DFT results

formula  case  theory  remark  result
amorphous ternary oxide containing gallium and zinc in a mole ratio of 1 to 2  O atom (bonded to 1 Ga and 2 Zn at 1.82 to 1.92 Å), pristine, quenched model 1  HSE06 on r2SCAN geometries  such values missed their lab check; a learned potential made the glass  ¹⁷O quadrupolar coupling constant C_Q 5.14 MHz
reduced-density amorphous InGaZnO₄ (ρ = 5.53 g cm⁻³)  O atom (bonded to 3 In and 1 Ga; 3.63 Å from the defect) at an O vacancy (charge +2; the missing O was bonded to 3 In and 1 Ga; nearest metals Ga at 2.1 Å, In at 2.3 Å, In at 2.6 Å, In at 2.6 Å and Ga at 3.3 Å)  HSE06 on r2SCAN geometries  such values missed their lab check; a learned potential made the glass; includes a lasting rearrangement of the glass  ¹⁷O quadrupolar coupling constant C_Q 1.68 MHz
amorphous ternary oxide containing indium and zinc in a mole ratio of 1 to 1  O atom (bonded to 3 In and 1 Zn; 3.21 Å from the defect) at an O vacancy (charge +2; the missing O was bonded to 4 In; nearest metals In at 2.1 Å, In at 2.3 Å, In at 2.3 Å, In at 2.6 Å and Zn at 3.0 Å)  LAK on r2SCAN geometries  such values missed their lab check; a learned potential made the glass; the sign means little, as η is near 1  ¹⁷O quadrupolar coupling constant C_Q -1.73 MHz
a-In–Ga–Zn–O with cation ratio In:Ga:Zn = 1:3:6  O atom (bonded to 1 Ga and 2 Zn; to 1 In, 1 Ga and 2 Zn without the defect; 3.94 Å from the defect) at an O vacancy (charge +2; the missing O was bonded to 1 In and 3 Zn; nearest metals Zn at 2.2 Å, In at 2.4 Å, Zn at 2.8 Å, Ga at 3.0 Å and Zn at 3.0 Å)  LAK on r2SCAN geometries  such values missed their lab check; a learned potential made the glass  ¹⁷O quadrupolar coupling constant C_Q 2.87 MHz
a-In–Ga–Zn–O with cation ratio In:Ga:Zn = 4:1:1  O atom (bonded to 3 In and 1 Zn; 2.44 Å from the defect) at interstitial H (charge -1; as a hydroxyl; nearest metals In at 2.3 Å, Zn at 2.4 Å, In at 2.5 Å, Zn at 2.5 Å and In at 2.7 Å)  r²SCAN  such values missed their lab check; a learned potential made the glass; it may ionize in a larger cell; metals trap two of the electrons, and in HSE06 such forms are almost never as stable as charge +1  ¹⁷O quadrupolar coupling constant C_Q 1.78 MHz; asymmetry η_Q of the quadrupole coupling tensor 0.87
In₂O₃ in the amorphous state  O atom (bonded to 4 In at 2.12 to 2.25 Å), pristine, quenched model 1  HSE06 on r2SCAN geometries  such values missed their lab check; a learned potential made the glass  ¹⁷O quadrupolar coupling constant C_Q -2.58 MHz
amorphous In-Ga-Zn oxide (In:Ga:Zn = 2:1:1)  O atom (bonded to 4 In; 3.21 Å from the defect) at interstitial H (charge -1; as H on metal; nearest metals Ga at 1.5 Å, In at 2.3 Å, In at 2.9 Å, In at 3.1 Å and In at 3.3 Å)  HSE06 on r2SCAN geometries  such values missed their lab check; a learned potential made the glass; usually not the lowest form at this charge; includes a lasting rearrangement of the glass  ¹⁷O quadrupolar coupling constant C_Q 3.11 MHz
a-In–Ga–Zn–O with cation ratio In:Ga:Zn = 2:1:3  O atom (bonded to 1 In and 3 Zn; 2.67 Å from the defect) at an O vacancy holding one H (charge +1; as H on metal; the missing O was bonded to 2 In and 2 Zn; nearest metals In at 1.9 Å, Zn at 1.9 Å, In at 2.4 Å, Zn at 2.4 Å and Zn at 3.7 Å)  HSE06 on r2SCAN geometries  such values missed their lab check; a learned potential made the glass  ¹⁷O quadrupolar coupling constant C_Q -1.97 MHz